First-principles data

Compound, System, Theory, Remark, Result
amorphous InGaZnO4 of low density (4.75 g/cm³), "Zn atom (neighbours O at 1.95, 1.97, 1.98 and 2.03 Å; nearest metal Zn at 3.04 Å), defect-free, quenched sample 3", HSE06 ΔSCF on r2SCAN geometries, not checked against measurements; a learned potential made the glass, "EB(Zn 2p) − ⟨EB(Zn 2p, defect-free film)⟩ -0.04 eV"
clean (100) facet of TiN, "ordered monolayer of the thiol C18H38S (R-SH → RS* + ½ H2, R = octadecyl), 4.48 molecules per nm², 2 per cell", rev-vdW-DF2, this kind of calculation missed its lab check, "height of the monolayer's topmost atom above that of the uncoated surface, excluding hydrogen atoms 19.8 Å"
amorphous Al2O3 with 7.2 OH per nm², "full inhibitor layer of 1,3-dimethylimidazol-2-ylidene (bound by IMe → IMe*), 1.11 nm² cell, 0.9 molecules per nm²", r2SCAN+rVV10, one more molecule would fit; one patch of a glass that a learned potential made; the slab has a lower form, θ_vdW 0.27; largest opening diameter 7.6 Å; average height of each molecule's highest atom above the surface 3.9 Å
"atomic F adsorbed on GaAs(100)-(2×2), ending in As dimers with one H each", coverage 0.78 per nm², rev-vdW-DF2//r2SCAN+rVV10, "not checked against measurements; a self-trapped state could be lower; the gap nearly closes, so it's sensitive to the cell and method", E_ads (negative for stable adsorption) -3.52 eV; adsorption energy using one-half the total energy of free F2 as the zero -2.34 eV
splitting of the silicon model compound SiH2(OH)-SiH2SiH3 at the Si-Si bond by the HF2⁻ anion in water, "3 further explicit waters, etchant at 1 mol/L, associative path", ωB97M-V/C-PCM//B3LYP-D4, this method missed its lab check, "relative Gibbs energy of the post-reaction complex (25 °C, separated reactants as zero) -101.8 kJ mol⁻¹"
gas-phase dissociative electron attachment e⁻ + GaMe2(NEtMe) → GaMe2 + NEtMe⁻, -, r2SCAN-D4//ωB97X-D3(BJ), not checked against measurements, thermodynamic energy threshold E_thr at 0 K 2.65 eV
CH2C(O)CHC(O)CO(ads) on Cu(111), -, rev-vdW-DF2, -, q_ads (Bader) -1.01 e; work function change upon adsorption at one adsorbate per 0.9 nm² 0.21 eV; highest harmonic wavenumber of the adsorbate 3106 cm⁻¹
amorphous Si3N4 with 4.3 NH2 and 4.3 NH per nm², "reaction N-H* + Hf(NMe2)4 → N-Hf(NMe2)3* + HNMe2 (Hf(NMe2)4 = tetrakis(dimethylamido)hafnium) at a full inhibitor layer of butyltrihydroxysilane (bound by Si(nBu)(OH)3 + NH2* → SiC4H11O3* + NH3; 3.4 per nm²), less one molecule per cell,, 1.16 nm² cell", rev-vdW-DF2//r2SCAN+rVV10, not checked against measurements; its edge-sharing tetrahedra may be unusually reactive; one patch of a glass that a learned potential made; the reference layer relaxed to a lower form; the separated products may be too high; the slab has a lower form, ΔE_rxn (separated reactants → separated products) 0.00 eV